DFT results

Task: estimate the DFT-HSE06 result for CrRh2S4 (P4122).
Answer: calculated band gap 0.2 eV

Q: What does DFT-r2SCAN give for Ge3 La2 Ni4 Sb1 (P-4m2)?
A: The mean interband ε2 from 800 to 2500 nm is 27.

Task: estimate the DFT-r2SCAN result for C1 Gd2 I1 (P6_3/mmc).
Answer: wavelength (dip in reflectance) 670 nm and reflectance (dip in reflectance) 24 %

Task: estimate the DFT-r2SCAN result for rutile HfO2 (P42/mnm).
Answer: formation energy -3.8 eV/atom
As measured, HfO2 (monoclinic, P21/c) has a formation enthalpy of -1144 kJ/mol.

Task: estimate the DFT-r2SCAN result for ErOsB4 (Pbam).
Answer: states at the Fermi level 0.13 per eV per atom

Q: What does r²SCAN+rVV10 give for Bi1 La1 S3 (P2_1/m)?
A: The elastic constant (C11) is 94.6 GPa, the elastic constant (C12) is 41.6 GPa, the elastic constant (C13) is 50.3 GPa, the elastic constant (C22) is 119 GPa, the elastic constant (C23) is 45.1 GPa and the elastic constant (C33) is 112 GPa.

Task: estimate the GW (G0W0@r²SCAN) result for Ag1 Al1 Hg2 S4 (I-42m).
Answer: quasiparticle weight at valence top 0.74 and quasiparticle weight at conduction bottom 0.78

Q: What does DFT-r2SCAN give for Co2 Ga3 Ru1 Zr3 (P-62m)?
A: The largest spin moment within a sphere is 1.03 μB, the mean spin splitting in the top 1 eV of filled states is 0.013 eV, the mean spin splitting in the bottom 1 eV of empty states is 0.007 eV, the largest spin polarisation of a current is 0.0 % and the best other order less best altermagnet is 17 meV per magnetic atom.